Calculated properties

transition-state theory on rev-vdW-DF2//r2SCAN+rVV10 predicts that the reaction O-H* + SbBr3 → O-SbBr2* + HBr (first ligand exchange) on α-cristobalite SiO2(101) with 4.9 single silanols per nm² (1.63 nm² cell) (remark: r2SCAN+rVV10 missed its lab check on barriers; a higher saddle may lie on the way; the products lie above the transition state) has a log rate (base 10, s⁻¹ per free site) with the gas at 1 Torr as the initial state, at 100 °C of -1.3, a log rate (base 10, s⁻¹ per free site) with the gas at 1 Torr as the initial state, at 200 °C of -1.0, a log rate (base 10, s⁻¹ per free site) with the gas at 1 Torr as the initial state, at 300 °C of -0.8, a log rate (base 10, s⁻¹ per free site) with the gas at 1 Torr as the initial state, at 400 °C of -0.6, a log10 of the rate constant in s⁻¹ from the adsorbed state at 100 °C of 3.5 and a log10 of the rate constant in s⁻¹ from the adsorbed state at 200 °C of 5.4.